Computed values

HCHO(ads) → HCO(ads) + H(ads) on Ru(0001) at a C₂H₅ precoverage of 5.9 nm⁻², 1.02 nm² surface supercell
functional: rev-vdW-DF2
length of the breaking C-H bond in the transition state: 1.58 Å
modulus of the imaginary harmonic frequency of the transition structure on a rigid slab: 612 cm⁻¹
transition-state net Bader charge of the adsorbate: -0.68 e
ZPE difference between transition state and initial state: -0.15 eV

gas-phase addition reaction of WOF₄ with HBr giving W(OH)BrF₄
functional: ωB97X-D3(BJ)
Hirshfeld charge of W in the first reactant: 1.01 e
H–Br interatomic distance for the bond undergoing reaction in the second reactant: 1.42 Å
Mayer bond order of the reacting H-Br bond in the second reactant: 0.99

interstitial H in amorphous In-Ga-Sn oxide (In:Ga:Sn = 4:1:1), mean over samples, Fermi level at the conduction band minimum, against ½H2
functional: HISS
remark: a learned potential made the glass; the activation energy is too high, to judge by measurements on In-Ga-Zn oxides
E_f + Em (lowest formation energy, long-range migration barrier), q = +1: 0.21 eV

orthorhombic Hf₀.₅Zr₀.₅O₂(100) film on an amorphous SiO₂ substrate, Zr atom (bonded to 6 O at 1.99 to 2.47 Å; 2.3 Å from the defect's centre; 1.5 Å into the orthorhombic Hf0.5Zr0.5O2 from the interface) at an O vacancy (charge +2; 0.4 Å into the orthorhombic Hf0.5Zr0.5O2 from the interface) in a stack
functional: hybrid DFT (HSE06)
remark: one small model of the interface; the alloy is an ordered stand-in
ground-state IAO charge of Zr: 1.65 e

Cu2Al3 (space group P-3m1), N at a vacancy of Cu near Cu on Al's site, replacing one 2d Al atom
functional: r2SCAN + defect scattering theory
remark: not checked against measurements
direction-averaged residual resistivity per atomic percent in the dilute limit: 38.7 μΩ cm per at.%
a-axis residual resistivity per atomic percent in the dilute limit: 35.3 μΩ cm per at.%
dilute-limit defect resistivity per at.% for current along c: 45.5 μΩ cm per at.%

the aqueous cleavage of the Si-C bond of Si(OH)2-CH2 in the ring Si(OH)2CH2(SiH2CH2) (a cluster model of SiC or SiCO) by F⁻, 3 further explicit waters, etchant at 1 mol/L, associative path
functional: LC-ωPBE-D3(BJ)/SMD//B3LYP-D4
remark: this method missed its lab check
ΔG of the reactant complex vs. separated reactants (25 °C): 23.1 kJ/mol
ΔG_TS1 relative to the sum of the isolated reactants (Si–F bond making, T = 25 °C): 57.8 kJ/mol
Gibbs free energy of the intermediate (adduct) relative to the separated reactants at 25 °C: 51.9 kJ/mol
G(TS2) − ΣG(isolated reactants) for Si–C bond breaking with H transfer at 25 °C: 85.6 kJ/mol
relative Gibbs energy of the post-reaction complex (25 °C, separated reactants as zero): -124.8 kJ/mol

adsorbed atomic H on Al-terminated Al₃Ta(110) precovered with 15.8 × 10¹⁴ Ta atoms/cm², 1.4 nm² surface supercell
functional: optB88-vdW//rev-vdW-DF2
remark: the same calculation in rev-vdW-DF2 missed its lab check on clean surfaces
formation energy E_f with respect to gaseous H₂: -1.10 eV
change in E_ads with respect to the pristine surface (positive = less strongly bound): -1.15 eV

α-quartz GeO₂ (space group P3₁21), Y–F complex (Y_{Ge}–F_{O}), charge -2, atom: F with 1 Ge at 1.97 Å, 1 Y at 2.23 Å and 3 O at 2.44 to 2.51 Å, part of the defect
functional: HSE06 ΔSCF on r2SCAN geometries
remark: such values missed their lab check, which had only other elements
F 1s core-level binding energy shift relative to substitutional F on the O site in charge state +1: -4.82 eV

reaction Ru(dmbd)(CO)3* → Ru(CO)3* + dmbd* on Al-terminated RuAl(100) precovered with 1.2 dmbd per nm², 1.61 nm² cell, dmbd: 2,3-dimethylbutadiene
functional: optB88-vdW//rev-vdW-DF2
remark: the same calculation in rev-vdW-DF2 missed its lab check on clean surfaces' barriers; it binds differently on the clean surface; the clean surface's value is doubtful
transition-state energy relative to that on the clean surface, both referenced to the gas phase: 0.14 eV

intermediate formed during Al–N scission of the AlN model cluster Al(NH₂)₂(NH₃)-NHAl(NH₂)₂(NH₃) by aqueous H₃PO₄, 3 further explicit waters, etchant at 1 mol/L, a path on which the metal first binds the new group; at this point: with the bond whole and a new group other than water on the metal
functional: B3LYP-D4/C-PCM
Al-N bond distance (bond to the leaving group): 1.996 Å

the reaction IrF6* → IrF5* + F* on Si-terminated IrSi(011) (axes b < a < c) precovered with 19.1 Ir per nm², 1.57 nm² cell
functional: harmonic transition-state theory on optB88-vdW//rev-vdW-DF2
remark: the same calculation in rev-vdW-DF2 missed its lab check on clean surfaces' barriers; the surface itself rearranges; may be too fast, as any rise to the separated fragments isn't counted
base-10 logarithm of the forward reaction rate constant in s⁻¹ at 200 °C: 12.6
base-10 logarithm of the forward reaction rate constant in s⁻¹ at 300 °C: 12.7
base-10 logarithm of the forward reaction rate constant in s⁻¹ at 400 °C: 12.7
log10 of the reactive sticking coefficient at 300 °C: 0.0

aqueous H₂O₂ oxidation of Si–H in Si(OSiH₃)(SiH₃)₂-H with NH₃ present, a native-oxide-on-silicon cluster model, +3 explicit H2O, [preassociated etchant] = 1 M, stepwise oxidation
functional: ωB97M-V/SMD//B3LYP-D4
remark: this method missed its lab check; probably too high, as this functional overestimates saddles with a long O-O bond
ΔE_TS2 vs. isolated reactants, H-O formation + Si-H scission + O-O scission + H transfer: 21.0 kJ/mol

a Ge dangling bond (backed by two Si and one Ge) near the interface of SiO2 on relaxed Si0.5Ge0.5(001), 0.5 Å into the Si0.5Ge0.5 from interface 2, total charge 0, reaction: Ge• + HF → Ge-F + H
functional: LC-ωPBE + transition-state theory with a kT/h prefactor
remark: one path at one site in one model; the released atom ends up bonded, not free; not checked against measurements
log10(kf/s⁻¹) with zero-point energy correction at 125 °C: -1.3
log10(kf/s⁻¹) with zero-point energy correction at 400 °C: 4.7
decadic logarithm of the ZPVE-corrected rate constant of the reverse reaction in s⁻¹ at 125 °C: -2.7
decadic logarithm of the ZPVE-corrected rate constant of the reverse reaction in s⁻¹ at 400 °C: 3.9

θ-Al2O3 (space group C2/m), Mg on Al's site next to Mg on Al's site, charge 0, spin 1, on the Al site with 6 O at a mean 1.93 Å and the Al site with 6 O at a mean 1.93 Å, about Ci symmetry, nucleus: O with 2 Al at 1.82 to 1.96 Å and 1 Mg at 2.13 Å, with the most spin, mean of 2 alike
functional: r2SCAN on HSE06 geometries
nuclear quadrupole coupling constant of ¹⁷O: -9.80 MHz
spin-up minus spin-down electron count in the atom's Voronoi cell: 0.610 electrons

perovskite BaZrO₃ with 2 substitutional N_O and 1 V_O in 8 formula units, most stable configuration found, fully relaxed, P1 symmetry, pseudocubic a ≤ b ≤ c, clamped single-domain values at 0 K
functional: DFT (LDA)
remark: the same calculation in r2SCAN+rVV10 missed its lab check; functionals disagree on whether it's polar; the cell is polar, so this may be a frozen ferroelectric's response
average static permittivity ⟨εs⟩: 41.8
a-axis static dielectric constant: 41.4
static permittivity εb: 41.0
c-axis static dielectric constant: 43.0

O vacancy in the interfacial region of orthorhombic HfO₂(100) on amorphous Al₂O₃, site 2.8 Å deep in the orthorhombic HfO₂ layer from interface 2, bound to 4 Hf atoms
functional: hybrid DFT (HSE06)
remark: one site in one model; a nearby site is lower; a lower state of another sort isn't counted; this method missed its lab check
E(+2/0) − Ev, orthorhombic HfO₂: 3.75 eV
trap depth ε(+2/0) below the o-HfO₂ CBM: 2.28 eV
trap energy ET − EV for the +2/0 transition, with respect to the a-Al₂O₃ valence band: 3.22 eV
EC − Et (+2/0, a-Al₂O₃): 2.21 eV

A-La₂O₃, H–Si complex (Hᵢ–Si_{La}), charge +1, spin 1/2, about C1 symmetry, nucleus: H with 1 O at 0.97 Å and 2 La at 2.79 to 2.82 Å, part of the defect, 2.79 Å from the atom with the most spin
functional: hybrid DFT (HSE06)
remark: this charge is never the stable one; probably depends on the cell's size
¹H Fermi contact coupling: 0.20 MHz
axial component b of the ¹H hyperfine tensor (with A∥ = a + 2b): 0.83 MHz
spin-up minus spin-down electron count in the atom's Voronoi cell: 0.002 electrons

HF attack on the Si-O bond of Si(C(CH₃)₃)(OH)₂-OSiH₃ in water (cluster model of a low-k dielectric or a silane monolayer), extra explicit waters: 3, etchant: 1 M, mechanism: associative
functional: ωB97M-V/SMD//B3LYP-D4
remark: this method missed its lab check
Gibbs free energy barrier at 25 °C (largest rise from the reactants or any preceding minimum): 76.0 kJ/mol
log10 of the reaction rate per bond in 1/s from the Eyring equation at 25 °C with 1 M etchant: -0.5
base-10 logarithm of the second-order rate constant per bond in L/(mol·s) from the Eyring equation at 25 °C and infinite dilution: -0.5

cubic Y₂O₃ (space group Ia-3), H–Hf complex (Hᵢ–Hf_{Y}), charge -1, spin 1/2, on the Y site with 6 O at a mean 2.28 Å, about C1 symmetry, nucleus: Hf with 6 O at 2.06 to 2.14 Å, part of the defect, 3.52 Å from the atom with the most spin
functional: PBEsol on HSE06 geometries
remark: hardly checked against measurements for such a metal; the isotropic part lacks core polarization
Hf-177 isotropic HFCC: 22.4 MHz
axial part (A∥ − A_iso)/2 of the ¹⁷⁷Hf hyperfine tensor: 0.18 MHz

decomposition of surface-bound Ni(C₂H₅)Cl to surface-bound Ni(C₂H₄)Cl and hydrogen adatom on Ni(111)
functional: rev-vdW-DF2
length of the breaking C-H bond in the transition state: 1.41 Å
modulus of the imaginary harmonic frequency of the transition structure on a rigid slab: 633 cm⁻¹
transition-state net Bader charge of the adsorbate: -0.44 e
ZPE difference between transition state and initial state: -0.13 eV

(101)-oriented alpha-cristobalite SiO₂ with 4.9 Q3 Si-OH surface sites per nm², band of the Si-O stretch of O bonded to Al and Si (mixed with the Al-O stretch of O bonded to Al and Si; one mode per cell) at the reacting site after the step O-SiMe3* + AlCl3 → O-AlCl2* + SiMe3Cl (earlier: SiMe3(NMe2) binds at O-H and loses NMe2 as HNMe2), 1.6 nm² supercell
functional: r2SCAN+rVV10
remark: the product may have lower forms
avg. bond length (stretching bonds): 1.598 Å
Cartesian IFC between the bonded atoms in the bond direction: 29.4 eV/Å²
fraction of the band's vibrational character from the assigned motion: 57 %

Al(C2H5)Cl adsorbed on Al/Cu-terminated θ-CuAl2(101)
functional: RPBE//rev-vdW-DF2
remark: the same calculation in rev-vdW-DF2 missed its lab check
formation energy referenced to solid Al and gas-phase CH₄, HCl and H₂: 0.17 eV

cubic AlMo₃ (space group Pm-3n), Pt diffusing by the vacancy mechanism, on the Mo sublattice, in a pair with one Mo vacancy
functional: RPBE on r2SCAN geometries
remark: not checked against measurements
impurity–vacancy binding energy (positive if attractive): 0.94 eV

second intermediate in the aqueous cleavage of the Si-H bond of SiH2(NH2)-H (a cluster model of hydrogen-rich nitride or polysilazane) by HF, 3 further explicit waters, etchant at 1 mol/L, associative path; at this point: adduct
functional: B3LYP-D4/C-PCM
Si-H bond distance (bond to the leaving group): 1.510 Å

a shorted capacitor of polar (Pca21) HfO2 (111) between Ru(0001) electrodes, 6 cation planes thick, hcp Ru strained to fit the film, abrupt single-domain model, polarization counted from cubic fluorite, with 1/2 O removed and 1/2 N added for each outermost cation at its top interface, polarized away from the top interface, at the interface that the polarization points toward
functional: r2SCAN+rVV10
remark: not checked against measurements
interfacial O–Ru contact density (O in the film, Ru in the electrode): 6.7 per nm²
length of the shortest contact between oxygen in the film and ruthenium in the electrode: 2.05 Å
average O(film)–Ru(electrode) contact distance: 2.10 Å
interfacial Hf–Ru contact density (Hf in the film, Ru in the electrode): 31.2 per nm²
length of the shortest contact between hafnium in the film and ruthenium in the electrode: 2.94 Å
average Hf(film)–Ru(electrode) contact distance: 3.34 Å

amorphous In-Ga-Zn oxide (In:Ga:Zn = 4:1:1), O atom (bonded to 4 In; 3.12 Å from the defect) at an O vacancy with one H 3.5 Å away (charge -1; as H on metal; the missing O was bonded to 2 In and 1 Ga; the metals nearest to the vacant site are In at 1.7 Å, In at 1.8 Å, In at 2.1 Å, In at 3.0 Å and In at 3.6 Å)
functional: DFT (r2SCAN)
remark: such values missed their lab check; a learned potential made the glass; it may ionize in a larger cell; metals trap two of the electrons, and in HSE06 such forms are almost never as stable as charge +1
NQCC C_Q for ¹⁷O: -3.02 MHz
quadrupolar asymmetry parameter ηQ: 0.51

isolated W(ads) on biaxially strained Al(111) (ε = −3%, compressive)
functional: transition-state theory on r2SCAN+rVV10
remark: not checked against measurements; a lower site may have been missed; the adatom is metastable, as it's lower once it enters or rearranges the surface; the prefactor is assumed, and may be tenfold off
hop frequency per pathway in the easiest direction at 25 °C: 3500 s⁻¹
hop frequency per pathway in the easiest direction at 100 °C: 320000 s⁻¹
hop frequency per pathway in the easiest direction at 250 °C: 5.9e+07 s⁻¹
hop frequency per pathway in the easiest direction at 400 °C: 1.1e+09 s⁻¹

HCl/hydroxylated m-ZrO₂(001), θ(HCl) = 5.6 nm⁻², bridging OH before adsorption 7.5 nm⁻², surface unit cell of 1.07 nm²
functional: rev-vdW-DF2//r2SCAN+rVV10
remark: a rebuilt layer, which a real surface needn't reach
vacuum level shift relative to the unmodified surface, referenced to the electrostatic potential deep in the slab: 1.60 eV

Ga₂O₃ (amorphous), one Ne atom, most favorable site in one cell, center to nearest glass atom 2.41 Å before insertion, shortest contact after insertion 2.54 Å for Ne–O
functional: PBE0-D3(BJ) on r2SCAN+rVV10 geometries
remark: not checked against measurements; a learned potential made the glass
solution energy (relative to the free gas, negative if bound): 0.28 eV

4H-SiC (P63mc) with Tl on 1.56% of the C sites (7.6×10²⁰ cm⁻³), periodic array of neutral dopants, site beside 4 Si (hexagonal), at the undoped r2SCAN lattice, site symmetry 3m, no spin-orbit coupling
functional: LAK on r2SCAN geometries
remark: not checked against measurements; another form is close in energy, and other methods may prefer it
theoretical average energy of the spin-majority Tl p gap state, referenced to the valence-band maximum: 1.42 eV
theoretical lowest energy of the majority-spin Tl p-like state in the forbidden gap, measured from the valence-band maximum: 1.21 eV
theoretical top of the spin-majority Tl p states within the gap relative to the valence band maximum: 1.70 eV
electron filling of the majority-spin thallium p level in the bandgap: 100 %
Tl character of the majority-spin Tl p level in the band gap: 31 %

the reaction SiCl2N(CH3)2* → N(CH3)2* + SiCl2* on Mo/Si-terminated tetragonal MoSi2(110)
functional: r2SCAN+rVV10//rev-vdW-DF2
remark: not checked against measurements
reaction energy E_rxn, non-interacting separate adsorbates: 0.44 eV

diamond-cubic Ge (space group Fd-3m), B on Ge's site next to P on Ge's site, at the measured lattice, charge 0, C3v symmetry
functional: DFT-PBEsol
B–P bond length at the defect (64-site supercell, single k-point): 2.057 Å